Simulation summary

r2SCAN meta-GGA gives an O atom (bonded to 1 In and 2 Ga; 3.21 Å from the defect) at an O vacancy (charge 0; the missing O was bonded to 1 In and 2 Zn; nearest metals Zn at 1.7 Å, Zn at 1.8 Å, In at 1.8 Å, In at 3.2 Å and Ga at 3.5 Å) in amorphous mixed oxide of indium, gallium and zinc in the atomic proportions 3:1:2 (remark: not checked against measurements; a learned potential made the glass; with the core hole its sign may differ) an initial-state ΔBE(O 1s) vs. the O mean in the defect-free film of 0.76 eV and a change in the atom's initial-state O 1s binding energy on introducing the defect of 0.02 eV.

r2SCAN meta-GGA gives H interstitial in an amorphous In-La mixed oxide (In:La = 5:1 by moles of metal) (remark: a learned potential made the glass; not checked against measurements) an inter-site standard deviation of the lowest single-step proton migration barrier between O atoms, charge +1 of 0.30 eV and a standard deviation over sites of the lowest single-hop migration barrier for H moving between metal atoms, charge state -1 of 0.21 eV.

DFT (PBEsol) gives the m-ZrO2(-111)-supported Co_3 cluster (bare support) (most stable structure located, not reacted with the substrate) (remark: the same calculation in r2SCAN+rVV10 missed its lab check) a ΔE per atom relative to bulk metal of 2.23 eV and a mean adsorption energy per atom relative to free atoms (positive = exothermic) of 3.59 eV.

r2SCAN meta-GGA predicts that C on O's site next to Nb on Hf's site in monoclinic HfO2 (space group P21/c) (charge +3, on the O site with 3 Hf at 2.04 to 2.14 Å, atom: C with 2 O at 1.50 Å, 1 Nb at 2.02 Å and 2 Hf at 2.38 to 2.79 Å, part of the defect) has a ground-state q_Bader(C) of 0.13 e.

HSE06-D3(BJ)//r2SCAN+rVV10 gives a neutral Bi atom on Si's site in adsorbate-free Si(001)-(2×1) strained biaxially by +1.5% in the surface plane (lateral cell area of 2.44 nm²) (remark: r2SCAN+rVV10 missed its lab check; its electronic state is in doubt; the reference's carrier lies at the surface, so it depends on that one's depth) a ΔE_seg (L9 → L1, surface layer), <0 favourable of -2.01 eV, a segregation energy from layer 9 to layer 2, negative if favorable of -0.56 eV, a segregation energy to the 3rd atomic layer from the 9th, between the dimer rows (negative = energetically favored) of -0.44 eV, an energy of the atom in the third layer under a dimer row relative to the ninth layer of -0.04 eV, a ΔE(9→4) between dimer rows, negative when favorable of -0.40 eV and a fourth-layer segregation energy under a dimer row, referenced to the ninth layer, negative if favourable of -0.22 eV.

HSE06-D3(BJ)//r2SCAN+rVV10 gives the reaction O-Fe(C5H5)* + HCOOH → O-Fe(O2CH)* + CpH (co-reactant's ligand exchange; following O-H* + FeCp2 → O-Fe(C5H5)* + CpH; the grafted Fe is bonded to one O and one OH of the surface) on α-cristobalite SiO2(101) with 4.9 single silanols per nm² (1.63 nm² cell) (remark: r2SCAN+rVV10 missed its lab check on barriers) an activation energy from the adsorbed state of 0.50 eV, a relative energy of the transition state (zero = separated reactants) of -0.36 eV, an E_a,rev (from adsorbed products) of 0.39 eV and a max(E_j − E_i) over all states i and later states j of the reaction path, including the desorbed state of 0.54 eV.

RPBE//rev-vdW-DF2 predicts that the elementary step Ir(acac)3* → Ir(CH3C(O)CC(CH3)O)(acac)2* + H* on Ir(111) with 15.5 Zn nm⁻² preadsorbed (1.61 nm² cell, acac: acetylacetonate) (remark: the barrier may be too high, as the path starts above the reactants' lowest state) has an E_TS − E(gas-phase reactant) of 4.87 eV.

HSE06-D3(BJ)//r2SCAN+rVV10 predicts that the reaction SiH4(g) + H* → SiH3* + H2(g) (exchange with a surface group; the molecule's H atom bonds to the surface group's H atom, and the rest of the molecule stays on the surface) at a surface P atom on H-covered In0.5Ga0.5P(001)-2×2 (one H on each dimer, 1.28 nm² cell) (remark: not checked against measurements; one random arrangement of the alloy) has a reaction energy from separated reactants to separated products of -0.27 eV, an energy of the separated products relative to the separated reactants, at the best site found of -0.42 eV, an E_rxn with the gaseous product still adsorbed, relative to the separated reactants of -0.33 eV and an E_des (product) of 0.06 eV.